Computed values

AgIn (space group P4mm), started as Cmm2
functional: PBEsol+D3(BJ)
electronic DOS in a window of about ±0.2 eV centered on the Fermi energy: 0.403 states/eV per atom

rhombohedral Hf2ZrN2 (space group R3m, No. 160), at 10 GPa
functional: HSE12
electronic DOS in a window of about ±0.2 eV centered on the Fermi energy: 0.189 states/eV per atom

CaCuO2 (space group P4/mmm), +5.4% shear strain between [001] and [100]
functional: rMS-RPBEl
electronic DOS in a window of about ±0.2 eV centered on the Fermi energy: 0.176 states/eV per atom
avg. Fermi velocity v_F: 6.796 10⁵ m/s
energy relative to the unstrained structure: 3.922 meV/atom
shear stress σ_s: 1.997 GPa

tetragonal ScTe4 (space group P4/mcc, No. 124)
functional: HSE12s
remark: doubtful
electronic DOS in a window of about ±0.2 eV centered on the Fermi energy: 0.294 states/eV per atom

monoclinic ZrTi2V6 (space group C2/m, No. 12), at 10 GPa
functional: optPBE-vdW
electronic DOS in a window of about ±0.2 eV centered on the Fermi energy: 1.530 states/eV per atom

trigonal Zn2SnTe3 (space group P-3m1, No. 164)
functional: LDA
electronic DOS in a window of about ±0.2 eV centered on the Fermi energy: 0.178 states/eV per atom

hexagonal Y3MnAl3Pb2 (space group P-62m, No. 189)
functional: GGA-PBEsol
electronic DOS in a window of about ±0.2 eV centered on the Fermi energy: 0.675 states/eV per atom
spin polarisation near the Fermi level: -63.88 %
largest local magnetic moment (spin contribution): 1.837 μ_B

hexagonal SrNiPdSn (space group P-6m2, No. 187)
functional: LAK
electronic DOS in a window of about ±0.2 eV centered on the Fermi energy: 0.571 states/eV per atom

ScNiCr2O6 (space group R3)
functional: MS-PBEl
remark: not the ground state
electronic DOS in a window of about ±0.2 eV centered on the Fermi energy: 0.484 states/eV per atom
spin polarisation near the Fermi level: 100 %
largest local magnetic moment (spin contribution): 2.674 μ_B

rhombohedral VMoS2Se2 (space group R3m, No. 160), -0.8% biaxial strain in the (0001) plane
functional: r²SCAN+D3(BJ)
electronic DOS in a window of about ±0.2 eV centered on the Fermi energy: 0.147 states/eV per atom
spin polarisation near the Fermi level: -64.35 %
largest local magnetic moment (spin contribution): 0.998 μ_B
energy relative to the unstrained structure: 1.855 meV/atom
mean in-plane normal stress in the tension-positive convention: -1.920 GPa

Ca2Ni2O5 (space group P4/mmm), +3.6% biaxial strain in the (110) plane, other dimensions held
functional: LDA
electronic DOS in a window of about ±0.2 eV centered on the Fermi energy: 0.762 states/eV per atom

VAsSiO (space group Pmma)
functional: r²SCAN
electronic DOS in a window of about ±0.2 eV centered on the Fermi energy: 0.297 states/eV per atom
spin polarisation near the Fermi level: 66.05 %
largest local magnetic moment (spin contribution): 2.158 μ_B